{"formula": "Mo(110), with half a layer of O in threefold hollows (2×1)", "case": "N atom (bonded to 2 C and Zr, and to Mo of the surface; one of 3 alike) of intact adsorbed ZrCp(NMe2)3, coverage 0.89 per nm²", "xc": "r2SCAN on r2SCAN+rVV10 geometries", "remark": "at best metastable, as a reacted form is lower", "ground-state partial charge on N from Bader analysis [e]": -1.21, "Bader charge on core-ionised N, counting the hole's positive charge [e]": -1.18, "ΔN_Bader of the adsorbate (core-hole state minus ground state, overestimates charge transfer)": 0.56, "highest minus lowest initial-state N 1s core-level shift (CLS) among like atoms [eV]": 0.21}
{"formula": "substitutional F at a lattice site 0.8 Å below the stepped Ru(101̄5) surface", "case": "F displaced from the lattice site after relaxation", "xc": "BEEF-vdW on rescaled rev-vdW-DF2 geometries", "remark": "the same calculation in rev-vdW-DF2 missed its lab check on pure metals; metastable, as the impurity lies lower away from the site", "F-for-Ru substitutional energy with μ(F) = E(HF, gas) − ½E(H2, gas) and μ(Ru) = E(solid Ru) per atom [eV]": 1.01, "seg. energy (ref. like site at depth 3.9 Å, negative favors this site) [eV]": -3.33}